Calculated properties

Sr₁₁P₆O₂ (Ibam, No. 72) by HSE06 → theoretical energy band gap 2.17 eV
AcAl₃ (Cmcm, No. 63), (100) surface by r2SCAN → surface energy per unit area 1.05 J/m^2